DFT results

Within revPBE, In$_3$AsSb$_2$(11-20) surface (space group P3m1, #156) (film 9.0 angstroms in thickness) is found to have an electron affinity of 3.57 eV.
orthorhombic InS(001) surface (film 3.9 angstroms in thickness) was studied in PBEsol, where its electron affinity equals 4.16 eV.